First-principles data

crystal  symmetry  case  method  remark  result
PuCl3  No. 176  (0001) facet, 8.3 Å thick film  PBEsol  -  magnetic moment per atom 1.25 μB/atom
TaMo2CrN2  No. 99  tungsten replacing tantalum (W_Ta), sublattice concentration 1/4  HSE06  doubtful: the k-mesh, or the interpolation on it, may be too coarse  net μ_spin per cell 6.951 μB
Ag4Cu3  No. 166  neutral vacancy on the silver sublattice (V_Ag) (next to 9 Ag and 3 Cu), 28-site supercell, μ_Ag at the Ag-rich limit  r2SCAN  -  formation energy 0.74 eV
CuBSSe  No. 24  silicon replacing boron (Si_B), sublattice concentration 1/10  r²SCAN+rVV10  -  substitutional energy 1.65 eV
Ir2As2TeSe  No. 4  -  HLE16  -  energy at which optical absorption first reaches 10 per micrometre 1.462 eV; R(589 nm) 53.34 %; real part of the complex refractive index at 589 nm 5.271; extinction coefficient at 589 nm 2.420; real part of the complex refractive index at 193 nm 1.644; extinction coefficient at 193 nm 2.089
YIr4Ge6  No. 121  (001) facet, 8.9 Å thick film  HSE06  -  theoretical band-gap energy 0.00 eV
SrMgGe  Pnma  (100) surface, 11.6 Å film  r2SCAN  -  surface energy 1.14 J/m2
Li2YO6I  No. 148  (11-20) facet, 10.3 Å thick film  r2SCAN  -  CBM depth below vacuum 4.94 eV
MgPdAu6  No. 139  (100) facet, 8.0 Å thick film  r2SCAN  -  density of states within about 0.2 eV of the Fermi energy 0.310 states/eV per atom
CaMg2Au2  No. 123  neutral calcium antisite on the gold site (Ca_Au), 30 atoms per supercell  r2SCAN  -  density of states within about 0.4 eV of the Fermi energy 0.465 states/eV per atom
NbRhSi  No. 62  platinum replacing rhodium (Pt_Rh), sublattice concentration 1/8  GAM  -  density of states within about 0.4 eV of the Fermi energy 0.435 states/eV per atom
Ti2NbCo3  No. 74  (001) facet, 5.9 Å thick film  PBEsol  -  surface energy 2.49 J/m2